Calculated properties

- Ni2ScSbO6 (space group R3, no. 146): r2SCAN+U ΔEf -2.1 eV per atom
- AgCuF3 (space group P-1, no. 2): r²SCAN ΔEf -1.6 eV per atom
- CuGa(Te0.625Se0.375)2 (space group I-42d, no. 122), randomly mixed alloy: r2SCAN+rVV10 ΔEf -0.4 eV per atom
- KHg2F6 (space group C2/m, no. 12): r2SCAN+rVV10 ΔEf -1.8 eV per atom
- Tl2UO2F4 (space group C2/m): r2SCAN+rVV10 ΔEf -2.8 eV per atom
- Ti0.75Hf0.25B2 (space group P6/mmm, no. 191), randomly mixed alloy: r²SCAN ΔEf -1.1 eV per atom
- TiSi0.75B0.25 (space group Pnma, no. 62), randomly mixed alloy: r²SCAN ΔEf -0.7 eV per atom
- Sn0.244Ca0.756Te (space group Fm-3m, no. 225), randomly mixed alloy: r2SCAN+rVV10 ΔEf -1.5 eV per atom
- Al0.875Mo0.125N (space group P63mc), random alloy: r²SCAN ΔEf -1.3 eV per atom
- Te0.938Se0.062O3 (space group R-3c, no. 167), randomly mixed alloy: r²SCAN ΔEf -0.9 eV per atom
- CuAl0.875Ga0.125S2 (space group I-42d, no. 122), randomly mixed alloy: r²SCAN ΔEf -0.9 eV per atom
- Ga1.25Al0.75O3 (space group C2/m), random alloy: r²SCAN ΔEf -2.5 eV per atom
- Ag3Sn0.5Sb0.5 (space group Pmmn, no. 59), randomly mixed alloy: r²SCAN ΔEf 0.0 eV per atom
- Hf0.629Zr0.371S2 (space group P-3m1, no. 164), randomly mixed alloy: r2SCAN+rVV10 ΔEf -1.8 eV per atom
- CaAl0.4Ga3.6O7 (space group C2/c), random alloy: r²SCAN ΔEf -2.4 eV per atom
- Ca3Pd4As4 (space group Immm, no. 71): r²SCAN ΔEf -0.9 eV per atom